Simulation summary

A vanadium dopant on a Ti site in tetragonal CHfN$_2$Ti$_2$ [I4/mmm] (substituted fraction x = 1/10) was studied in MACE-MPA-0 (machine-learned potential), where its substitution energy E$_{sub}$ equals 1.59 eV. Ba substituting for La in LaPd2Ge2 [I4/mmm] (1 in 5) was studied in LAK (remark: doubtful: it includes the strain energy of another functional's geometry), where its substitution energy E$_{sub}$ equals 1.33 eV. An As dopant on a Si site (As$_{\mathrm{Si}}$) (10-fold site) in rhombohedral PdRuSi$_4$ [R$\bar{3}$m] (substituted fraction x = 1/16) was studied in LDA (remark: doubtful: it includes the strain energy of another functional's geometry), where its substitution energy E$_{sub}$ equals 0.48 eV. Within PBEsol, a Ca dopant on a Sr site (Ca$_{\mathrm{Sr}}$) in tetragonal NbO$_6$Sr$_2$Ti [I4/m] (substituted fraction x = 1/6) is found to have a substitution energy E$_{sub}$ of 0.35 eV. Se substituting for Br (site 1 of 2) in Li2BrCl [Imma] (1 in 8) was studied in PET-OMat-S (machine-learned potential), where its substitution energy E$_{sub}$ equals 2.34 eV. A Ge dopant on a Si site (Ge$_{\mathrm{Si}}$) in cubic caesium hexafluorosilicate [Fm$\bar{3}$m] (substituted fraction x = 1/4) was studied in PET-OMat-S+D3(BJ) (machine-learned potential), where its substitution energy E$_{sub}$ equals 3.45 eV. Cd substituting for Y (site 3 of 4) in YInN2 [Imm2] (1 in 8) was studied in SevenNet-0 (machine-learned potential), where its substitution energy E$_{sub}$ equals 3.97 eV. Within PBEsol, a Hg dopant on a Li site (Hg$_{\mathrm{Li}}$) in hexagonal LiORb [P6$_3$/mmc] (substituted fraction x = 1/8) is found to have a substitution energy E$_{sub}$ of 3.23 eV.